First-principles data

| crystal | symmetry | functional | remark | mass density [g/cm³] |
|---|---|---|---|---|
| Ga1 S4 Sr1 Y1 | P2₁/m, #11 | DFT (r2SCAN) | - | 3.74 |
| Ga1 Pt2 Ti1 | I4/mmm, #139 | DFT (r2SCAN) | - | 14.1 |
| Ba1 Cu1 La1 O3 | Cmcm, #63 | DFT (r2SCAN) | elastically unstable | 5.65 |
| Cl2 Cr1 H12 I1 N4 | C2/m, #12 | r2SCAN+U+rVV10 | - | 2.29 |
| NaU(SO4)2·H2O | P3221 | r2SCAN+U | - | 4.21 |
| Ca2 Mg1 Mo1 N4 | Pmn2₁, #31 | DFT (r2SCAN) | elastically unstable | 3.48 |
| As1 Ba1 In1 O1 | Pmc2₁, #26 | r2SCAN+rVV10 | elastically unstable | 5.13 |
| Co1 F4 Sr1 | I4₁/a, #88 | r2SCAN+U | elastically unstable | 4.30 |